First-principles data

r²SCAN+rVV10 predicts that K3Pu2Se6Tl (C2/m) has an electron effective mass at 3° from the a axis of 5.2 m0 and an electron effective mass along [010] of 16 m0.
r²SCAN gives Sn3PS4F3 (R3) a m_e* in the ab plane of 2.3 m0 and an electron effective mass along the c axis of 0.73 m0.
r²SCAN+rVV10 gives C4H11NO3S (P21/c) an electron effective mass along [010] of 1.7 m0, an electron mass 18° off the [10−1] direction of 1.9 m0 and an electron mass 9° off the [101] direction of 2.1 m0.
r²SCAN gives NaS4ScSi (P21/m) an electron effective mass along [010] of 0.99 m0, an electron effective mass at 2° from the a axis of 1.4 m0 and an effective electron mass at 2° to the ab-plane normal of 22 m0.
r²SCAN+rVV10 predicts that C28H28N4O2S2 (P-1) has an electron effective mass at 6° from the normal to the bc plane of 18 m0 and an electron effective mass at 26° from the normal to the ac plane of 39 m0.
r²SCAN+rVV10 gives AlBaBiSe4 (P21/m) an electron effective mass along [010] of 0.41 m0, an effective mass of electrons along the ab-plane normal of 1.1 m0 and an electron effective mass along a of 1.8 m0.
r²SCAN+rVV10 gives Cd2Cl8Cs3Rb (P-3m1) a m_e* in the ab plane of 0.50 m0 and an electron effective mass along the c axis of 0.47 m0.
r²SCAN predicts that Rb2BaH4 (I-42d) has a m_e* in the ab plane of 0.99 m0 and an electron effective mass along the c axis of 1.2 m0.
r²SCAN gives C2KO6Rb3 (P-3m1) a m_e* in the ab plane of 0.65 m0 and an electron effective mass along the c axis of 0.46 m0.
r²SCAN+rVV10 gives Cl6Cs2RbY (Pmmn) an electron effective mass along the c axis of 0.59 m0, an electron effective mass along a of 0.80 m0 and an electron effective mass along [010] of 0.95 m0.
r²SCAN+rVV10 gives C6H8MnO4S2 (P21212) an electron effective mass along the c axis of 3.1 m0, an electron effective mass along [010] of 17 m0 and an electron effective mass along a of 34 m0.
r²SCAN+rVV10 gives C10H5Cl2NO2 (P-1) an electron effective mass at 4° from the a axis of 5.3 m0, a m_e* (9° from [001]) of 16 m0 and an electron effective mass at 5° from the normal to the ac plane of 46 m0.
r²SCAN gives CsHO (Pnma) an electron effective mass along [010] of 0.49 m0, an electron effective mass along a of 0.55 m0 and an electron effective mass along the c axis of 1.2 m0.
r²SCAN gives FLa2O5Sb (P21/c) an electron effective mass at 16° from the normal to the bc plane of 0.93 m0, an electron effective mass along [010] of 1.2 m0 and a m_e* (16° from [001]) of 1.5 m0.
r²SCAN gives OZn (P63mc) a m_e* in the ab plane of 0.20 m0 and an electron effective mass along the c axis of 0.20 m0. In the lab, OZn (wurtzite, P63mc) shows an electron mass of 0.247 m_e (in the basal plane, bare band mass at conduction band minimum, method of four coefficients) and an electron mass of 0.28 m_e (along c, 300 K).
r²SCAN+U gives CrCuO6Sb (P42nm) a m_e* in the ab plane of 1.3 m0 and an electron effective mass along the c axis of 2.9 m0.
r²SCAN+rVV10 predicts that Cl4InKRb2 (P2/m) has an electron effective mass along [010] of 0.50 m0, an effective electron mass at 18° to the ab-plane normal of 0.68 m0 and an electron effective mass at 18° from the a axis of 1.4 m0.
r²SCAN predicts that KLiO7S2 (P-1) has an effective electron mass at 4° to the ab-plane normal of 0.51 m0, an electron effective mass m_e* (3° off the b-axis) of 0.71 m0 and an electron effective mass at 2° from the normal to the bc plane of 0.73 m0.
r²SCAN+rVV10 predicts that BrSbSe (Pnma) has an electron effective mass along [010] of 0.24 m0, an electron effective mass along the c axis of 0.43 m0 and an electron effective mass along a of 0.69 m0.
r²SCAN predicts that LaScGeO5 (C2/c) has an electron effective mass along [010] of 0.53 m0, an electron mass 11° off the [101] direction of 0.56 m0 and an electron mass 8° off the [10−1] direction of 0.67 m0.
r²SCAN+rVV10 predicts that CeCsTe2 (R-3m) has a m_e* in the ab plane of 13 m0.
r²SCAN+rVV10 gives kingite (Al3(PO4)2F3·7H2O) an electron mass 18° off the [110] direction of 0.54 m0, an electron mass 16° off the [1−10] direction of 0.55 m0 and a m_e* (10° from [001]) of 0.57 m0.
r²SCAN predicts that AcON (C2/m) has an electron effective mass at 3° from the normal to the bc plane of 0.47 m0, an electron effective mass along [010] of 1.8 m0 and a m_e* (3° from [001]) of 4.2 m0.
r²SCAN+U predicts that Cl6CoNaSc (P-31c) has a m_e* in the ab plane of 36 m0.